DFT results

monoclinic Cs5Li3Al6TiF30 in Cm, no. 8 by r2SCAN -> magnetic moment 0.0 μB/atom
monoclinic Y3Sc(OH)12 in Pm, no. 6 by r²SCAN+rVV10 -> magnetic moment 0.0 μB/atom
tetragonal K4Sr8Nb5V7O36 in I-4m2, no. 119 by r2SCAN -> magnetic moment 0.0 μB/atom
triclinic YAg3PdO4 in P-1, no. 2 by r2SCAN -> magnetic moment 0.0 μB/atom
monoclinic Ag2S2O5 in P21/m, no. 11 by r²SCAN+rVV10 -> magnetic moment 0.0 μB/atom
cubic Sc3NbO in Pm-3m, no. 221 by r2SCAN -> magnetic moment 0.2 μB/atom
monoclinic rubidium vanadium(III) pyrophosphate in P21/c, no. 14 by r²SCAN+U (remark: the magnetic order is undecided) -> magnetic moment 0.2 μB/atom
orthorhombic lutetium manganite by r2SCAN -> magnetic moment 0.0 μB/atom